{"formula": "Ru9Al", "sg": "P-6m2", "case": "-1.5% biaxial strain in (11-20), no Poisson relaxation", "xc": "PET-OMat-S (machine-learned potential)", "total energy per atom referenced to zero strain [meV/atom]": 13.58, "half-trace of the in-plane stress tensor (compression negative) [GPa]": -10.92}
{"formula": "FeSbSe", "sg": "P21/c", "case": "+1.2% biaxial strain parallel to (001)", "xc": "GGA-PBEsol", "theoretical bandgap [eV]": 0.5}
{"formula": "NiAgCuAl5", "sg": "P3m1", "xc": "OFR2", "DOS near EF (about ±0.2 eV) [states/eV per atom]": 0.264}
{"formula": "Fe2Ni7", "sg": "P-62m", "case": "+1.2% biaxial strain parallel to (10-10)", "xc": "EAM (force field)", "total energy per atom referenced to zero strain [meV/atom]": 2.915, "half-trace of the in-plane stress tensor (compression negative) [GPa]": 3.369}
{"formula": "HfTiS2Se2", "sg": "Cm", "xc": "rVV10", "heat of formation [eV/atom]": -1.4}
{"formula": "Co8Fe4AlSi3", "sg": "Pm-3m", "xc": "PET-OMat-S (machine-learned potential)", "volume [Å³/atom]": 11}
{"formula": "Bi4In4Se8TeS3", "sg": "Pm", "xc": "rev-vdW-DF2", "volume [Å³/atom]": 27}
{"formula": "ZrTaFe2Ir2Ga2", "sg": "P-4m2", "xc": "rMS-RPBEl", "net magnetic moment μ [Bohr magnetons per atom]": 0.1}
{"formula": "CuAg5As2S8", "sg": "C2", "case": "under 1 GPa", "xc": "HSE", "theoretical minimum direct band gap [eV]": 1.649}
{"formula": "In2BiAs", "sg": "P-4m2", "xc": "r²SCAN", "shear modulus (VRH average) [GPa]": 20.37, "Young's modulus E in the Hill approximation [GPa]": 53.12, "C11 [GPa]": 76.81, "C12 [GPa]": 23.42, "C13 [GPa]": 35.38, "C33 [GPa]": 64.42}
{"formula": "TiNbPtSi3", "sg": "Amm2", "xc": "PET-OMat-S (machine-learned potential)", "incompressibility [GPa]": 140}
{"formula": "MoTi3S6Se2", "sg": "C2/m", "xc": "PET-MAD-S 1.6 (machine-learned potential)", "shear modulus (VRH average) [GPa]": 33.24, "Young's modulus E in the Hill approximation [GPa]": 81.65, "isotropic Poisson ratio (VRH)": 0.228, "longitudinal wave velocity of the polycrystalline aggregate [km/s]": 4.776, "vt (polycrystal) [km/s]": 2.834, "ΘD (elastic) [K]": 345.8}
{"formula": "Hf6Al2PN", "sg": "C2/m", "xc": "r²SCAN", "heat of formation [eV/atom]": -0.9}
{"formula": "CaGeSeO6", "sg": "P312", "xc": "SevenNet-l3i5 (machine-learned potential)", "lowest zone-center optical phonon frequency (negative if imaginary) [cm⁻¹]": 159.6}
{"formula": "Rh3Ni3Ag2Al8", "sg": "P4/mmm", "xc": "r²SCAN", "incompressibility [GPa]": 166}
{"formula": "Ca2YS3", "sg": "P-3m1", "xc": "MACE-MPA-0 (machine-learned potential)", "C44 [GPa]": 55.27, "isotropic Poisson ratio (VRH)": 0.222, "longitudinal wave velocity of the polycrystalline aggregate [km/s]": 6.213, "vt (polycrystal) [km/s]": 3.713, "ΘD (elastic) [K]": 433.5}
{"formula": "Ag8CuBi3", "sg": "P3m1", "xc": "r2SCAN+SOC", "remark": "doubtful", "DOS near EF (about ±0.4 eV) [states/eV per atom]": 0.349}
{"formula": "LaHfSbO6", "sg": "P312", "case": "+0.5% biaxial strain in the (11-20) plane", "xc": "GGA-PBEsol", "volume [Å³/atom]": 14}
{"formula": "La3Ni2N3P2", "sg": "I4/mmm", "xc": "PBEsol+SOC", "theoretical bandgap [eV]": 0.0}
{"formula": "Rh2ZnNiBi8", "sg": "I4/mmm", "xc": "OFR2", "DOS near EF (about ±0.4 eV) [states/eV per atom]": 0.379}
{"formula": "SnSbSe2", "sg": "P21/m", "xc": "GGA-PBEsol", "volume [Å³/atom]": 26}
{"formula": "TiPt2SSe5", "sg": "Cm", "xc": "HSE06+D3", "⟨d⟩ from the Ti site to its 6 NNs [Å]": 2.513}
{"formula": "Zn3STe2", "sg": "C222", "case": "-0.75% biaxial strain parallel to (001)", "xc": "GGA-PBEsol", "volume [Å³/atom]": 22}
{"formula": "CuCrO2", "sg": "P63/mmc", "case": "+0.75% biaxial strain in the (0001) plane", "xc": "HSE", "net magnetic moment μ [Bohr magnetons per atom]": 0.8}